Simulation summary

Formula, Symmetry, Case, Method, Result
Ni3Ga, -, "(111) slab, thickness of about 8 Å, with substitution of the outermost Ga by Si", RPBE, magnetic moment per atom 0.17 μ_B/atom
Na3AsP2H18, P-3m1, -, DFT (PBE), mean atomic volume 9.1 Å³ per atom
In3PAsSb(100) slab, Imm2, thickness t = 6.6 Å, DFT (PBEsol), E_vac − E_CBM 4.41 eV
CoCu, P-3m1, -, DFT (PBE), mean density of states in a window of roughly ±0.2 eV centred on EF 0.519 states/eV per atom; average Fermi velocity 5.016 10⁵ m/s; spin polarization near EF -39.94 %; maximum spin magnetic moment on a single atom 1.730 Bohr magnetons; isotropic shear modulus μ (Hill approximation) 73.52 GPa; Young's modulus (Voigt–Reuss–Hill average) 193.7 GPa